Computed values

DFT (r2SCAN) gives the 193Ir Mössbauer resonance in AlIr2Sc4 (R-3m) a quadrupole splitting (Ir) of 0.96 mm/s, a field gradient Vzz (Ir) of 6.25 ×10²¹ V/m² and a field gradient's asymmetry (Ir) of 0.00.
DFT (r2SCAN) predicts that the 197Au Mössbauer resonance in AuLa3Ge (P-1) has a quadrupole splitting (Au) of 1.89 mm/s, a field gradient Vzz (Au) of 15.9 ×10²¹ V/m² and a field gradient's asymmetry (Au) of 0.88.
DFT (r2SCAN) predicts that the 197Au Mössbauer resonance in Al2AuPt9 (P4/mmm) has a quadrupole splitting (Au) of 0.38 mm/s, a field gradient Vzz (Au) of 3.59 ×10²¹ V/m² and a field gradient's asymmetry (Au) of 0.00.
r²SCAN+rVV10 gives the 197Au Mössbauer spectrum of AuInS2 (Pnma) a quadrupole splitting (Au) of -5.26 mm/s, a field gradient Vzz (Au) of -49.4 ×10²¹ V/m² and a field gradient's asymmetry (Au) of 0.14.
DFT (r2SCAN) predicts that the 197Au Mössbauer resonance in AuPdBa (P-6m2) has a quadrupole splitting (Au) of 3.15 mm/s, a field gradient Vzz (Au) of 29.7 ×10²¹ V/m² and a field gradient's asymmetry (Au) of 0.00.
DFT (r2SCAN) predicts that the 197Au Mössbauer resonance in AuPdYSi2 (I-4m2) has a quadrupole splitting (Au) of -0.37 mm/s, a field gradient Vzz (Au) of -3.47 ×10²¹ V/m² and a field gradient's asymmetry (Au) of 0.00.
DFT (r2SCAN) gives the 197Au Mössbauer resonance in Zn3Au2 (Fdd2) a quadrupole splitting (Au) of -0.84 mm/s, a field gradient Vzz (Au) of -7.89 ×10²¹ V/m² and a field gradient's asymmetry (Au) of 0.15.
DFT (r2SCAN) predicts that the 197Au Mössbauer resonance in In4AuPtBa2 (Amm2) has a quadrupole splitting (Au) of 1.30 mm/s, a field gradient Vzz (Au) of 12.1 ×10²¹ V/m² and a field gradient's asymmetry (Au) of 0.27.
DFT (r2SCAN) predicts that the 193Ir Mössbauer spectrum of Ti3IrPtIn3 (P-6) has a quadrupole splitting (Ir) of 2.03 mm/s, a field gradient Vzz (Ir) of 12.5 ×10²¹ V/m² and a field gradient's asymmetry (Ir) of 0.58.
DFT (r2SCAN) gives the 197Au Mössbauer resonance in Au4Pt2Sr (I4/mmm) a quadrupole splitting (Au) of 2.75 mm/s, a field gradient Vzz (Au) of 23.2 ×10²¹ V/m² and a field gradient's asymmetry (Au) of 0.87.
DFT (r2SCAN) predicts that the 193Ir Mössbauer resonance in Al3Ir2La (P6/mmm) has a quadrupole splitting (Ir) of 0.48 mm/s, a field gradient Vzz (Ir) of 3.13 ×10²¹ V/m² and a field gradient's asymmetry (Ir) of 0.00.
DFT (r2SCAN) predicts that the 193Ir Mössbauer resonance in AgIrBaGe (P4/nmm) has a quadrupole splitting (Ir) of 2.67 mm/s, a field gradient Vzz (Ir) of 17.3 ×10²¹ V/m² and a field gradient's asymmetry (Ir) of 0.00.
DFT (r2SCAN) gives the 197Au Mössbauer resonance in Ga2Zn5Au (Cm) a quadrupole splitting (Au) of 2.74 mm/s, a field gradient Vzz (Au) of 25.5 ×10²¹ V/m² and a field gradient's asymmetry (Au) of 0.27.
DFT (r2SCAN) predicts that the 193Ir Mössbauer resonance in Ga4Cu3IrCa2 (P-4m2) has a quadrupole splitting (Ir) of -0.77 mm/s, a field gradient Vzz (Ir) of -4.96 ×10²¹ V/m² and a field gradient's asymmetry (Ir) of 0.00.
DFT (r2SCAN) predicts that the 193Ir Mössbauer resonance in Ga2ZnIr4Sc (P4/mmm) has a quadrupole splitting (Ir) of -0.52 mm/s, a field gradient Vzz (Ir) of -3.33 ×10²¹ V/m² and a field gradient's asymmetry (Ir) of 0.24.
DFT (r2SCAN) gives the 197Au Mössbauer resonance in Zn6AuAg2 (C2/m) a quadrupole splitting (Au) of 1.59 mm/s, a field gradient Vzz (Au) of 14.7 ×10²¹ V/m² and a field gradient's asymmetry (Au) of 0.34.
DFT (r2SCAN) gives the 197Au Mössbauer spectrum of BaCaAu2 (P4/mmm) a quadrupole splitting (Au) of -0.49 mm/s, a field gradient Vzz (Au) of -4.60 ×10²¹ V/m² and a field gradient's asymmetry (Au) of 0.00.
DFT (r2SCAN) predicts that the 193Ir Mössbauer spectrum of IrBiSb (P21/c) has a quadrupole splitting (Ir) of 1.88 mm/s, a field gradient Vzz (Ir) of 11.8 ×10²¹ V/m² and a field gradient's asymmetry (Ir) of 0.47.
DFT (r2SCAN) gives the 197Au Mössbauer spectrum of Y2AgAu (P4/mmm) a quadrupole splitting (Au) of -0.52 mm/s, a field gradient Vzz (Au) of -4.94 ×10²¹ V/m² and a field gradient's asymmetry (Au) of 0.00.
DFT (r2SCAN) gives the 197Au Mössbauer resonance in Al2AuMn (P4/mmm) a quadrupole splitting (Au) of 1.39 mm/s, a field gradient Vzz (Au) of 13.1 ×10²¹ V/m² and a field gradient's asymmetry (Au) of 0.00.
DFT (r2SCAN) predicts that the 193Ir Mössbauer resonance in Ir2Ti2La (I4/mmm) has a quadrupole splitting (Ir) of -3.88 mm/s, a field gradient Vzz (Ir) of -25.2 ×10²¹ V/m² and a field gradient's asymmetry (Ir) of 0.00.
DFT (r2SCAN) predicts that the 193Ir Mössbauer spectrum of FeNiIr2 (I4/mmm) has a quadrupole splitting (Ir) of 1.68 mm/s, a field gradient Vzz (Ir) of 10.8 ×10²¹ V/m² and a field gradient's asymmetry (Ir) of 0.22.
DFT (r2SCAN) gives the 197Au Mössbauer resonance in In4AuY5 (P4/mmm) a quadrupole splitting (Au) of 0.84 mm/s, a field gradient Vzz (Au) of 7.95 ×10²¹ V/m² and a field gradient's asymmetry (Au) of 0.00.
DFT (r2SCAN) gives the 197Au Mössbauer resonance in InAgAu2 (Pmmn) a quadrupole splitting (Au) of 0.15 mm/s, a field gradient Vzz (Au) of 1.32 ×10²¹ V/m² and a field gradient's asymmetry (Au) of 0.54.